Formula, Symmetry, Method, Magnetic moment per atom [Bohr magnetons per atom]
tetragonal intermetallic FeCo₄Ni₈, "I4/m, #87", r²SCAN, 1.24
rhombohedral WSe₇F₄₈, "R-3, #148", HSE06+D3, 0.00
hexagonal Na₃OI, "P6₃/mmc, #194", r2SCAN+rVV10, 0.00
monoclinic intermetallic PdAu₂, "C2/m, #12", r2SCAN+rVV10, 0.00